Calculated properties

KBa2BiO5 [Immm, No. 71], (100) facet, film 8.6 angstroms in thickness by MACE-MPA-0 (machine-learned potential) -> surface energy 0.46 J/m2
GdZnPO [R-3m, No. 166], (11-20) facet, film 7.8 angstroms in thickness by GGA-PBEsol -> surface energy 1.03 J/m2
CaPtAl [Pnma, No. 62], (100) facet, film 7.1 angstroms in thickness by PET-OMat-S (machine-learned potential) -> surface energy 1.09 J/m2
HfZr2CN2 [I4/mmm, No. 139], (110) facet, film 6.9 angstroms in thickness by r2SCAN+D3(BJ) -> surface energy 2.00 J/m2
Y3PdZn3Ge2 [P-62m, No. 189], (10-10) facet, film 17.8 angstroms in thickness by PET-OMat-S (machine-learned potential) -> surface energy 1.17 J/m2
TiMoC [R3m, No. 160], (11-20) facet, film 7.5 angstroms in thickness by PET-OMat-S (machine-learned potential) -> surface energy 3.02 J/m2
Ag3Cu [P6_3/mmc, No. 194], (10-10) facet, film 9.7 angstroms in thickness by WC (remark: doubtful: it includes the strain energy of another functional's geometry) -> surface energy 1.27 J/m2
RuNiCuAl2 [I4mm], (110) surface, 4.2 Å film by PET-OMat-S (machine-learned potential) -> surface energy 1.81 J/m2
TiNb [P4/nmm, No. 129], (100) facet, film 13.0 angstroms in thickness by r²SCAN -> surface energy 2.06 J/m2
In2GaP2Sb [Imm2, No. 44], (010) facet, film 12.5 angstroms in thickness by GGA-PBEsol -> surface energy 0.69 J/m2
CrRu3 [P63/mmc], (0001) surface, 4.2 Å film by SevenNet-0 (machine-learned potential) -> surface energy 2.31 J/m2
La2GaAl2Ge [P-6m2, No. 187], (11-20) facet, film 6.5 angstroms in thickness by PET-OMAD-S (machine-learned potential) -> surface energy 0.99 J/m2
La6IrCo [R-3, No. 148], (10-10) facet, film 7.8 angstroms in thickness by HSE (remark: doubtful: it includes the strain energy of another functional's geometry) -> surface energy 0.59 J/m2
YScAgCu [F-43m, No. 216], (110) facet, film 4.8 angstroms in thickness by HSE12 (remark: doubtful: it includes the strain energy of another functional's geometry) -> surface energy 1.10 J/m2
Ag4Cu [C2/c, No. 15], (001) facet, film 9.2 angstroms in thickness by GGA-PBEsol -> surface energy 1.06 J/m2
Al2Cu [P21/m], (010) surface, 9.7 Å film by r²SCAN -> surface energy 1.06 J/m2
Sc4GeO8 [C2/m, No. 12], (100) facet, film 10.1 angstroms in thickness by DFT-LDA (remark: doubtful: it includes the strain energy of another functional's geometry) -> surface energy 1.15 J/m2
W7Ag [Cmmm, No. 65], (010) facet, film 4.4 angstroms in thickness by r²SCAN -> surface energy 2.86 J/m2
Sb4Te3 [R-3m, No. 166], (11-20) facet, film 10.8 angstroms in thickness by GGA-PBEsol -> surface energy 0.49 J/m2
LaScIn [P4/nmm, No. 129], (100) facet, film 9.4 angstroms in thickness by PBEsol+SOC (remark: doubtful: the cells may differ in a second way, such as a distortion that only some of them made, so their differences needn't come from the stated change) -> surface energy 1.07 J/m2
CaAuInGa [C2/m, No. 12], (100) facet, film 5.2 angstroms in thickness by HISS (remark: doubtful: it includes the strain energy of another functional's geometry) -> surface energy 0.82 J/m2
CdZn2SeTe2 [I-4m2, No. 119], (100) facet, film 8.6 angstroms in thickness by r²SCAN -> surface energy 0.28 J/m2
Fe3Al2 [Fdd2], (010) surface, 9.2 Å film by HSE (remark: doubtful: it includes the strain energy of another functional's geometry) -> surface energy 1.86 J/m2
BaCuSeF [P4/nmm], (100) surface, 4.2 Å film by HISS+SOC (remark: doubtful: it includes the strain energy of another functional's geometry) -> surface energy 0.52 J/m2
Au2Cu3InSn6 [R-3, No. 148], (11-20) facet, film 3.7 angstroms in thickness by HSE12s (remark: doubtful: it includes the strain energy of another functional's geometry) -> surface energy 0.50 J/m2
ScZrNi2 [Fm-3m], (110) surface, 8.9 Å film by GGA-PBEsol -> surface energy 1.48 J/m2
ordered PbSe0.8Te0.2 [I4/mmm, No. 139], (110) facet, film 12.4 angstroms in thickness by r2SCAN+SOC (remark: doubtful: it includes the strain energy of another functional's geometry) -> surface energy 0.12 J/m2
Ti5CN4 [I4/mmm], (110) surface, 4.2 Å film by r²SCAN -> surface energy 1.64 J/m2
cesium hexachlorocerate(IV) (Cs2CeCl6) [Fm-3m, No. 225], (111) facet, film 12.2 angstroms in thickness by r²SCAN -> surface energy 0.07 J/m2
Ni2Cu [C2/c, No. 15], (001) facet, film 4.0 angstroms in thickness by r²SCAN -> surface energy 1.82 J/m2
HfNb2CN2 [I4mm, No. 107], (100) facet, film 9.4 angstroms in thickness by HISS (remark: doubtful: it includes the strain energy of another functional's geometry) -> surface energy 3.03 J/m2
KSnH [P2_1/m, No. 11], (010) facet, film 13.7 angstroms in thickness by r2SCAN+SOC (remark: doubtful: it includes the strain energy of another functional's geometry) -> surface energy 0.47 J/m2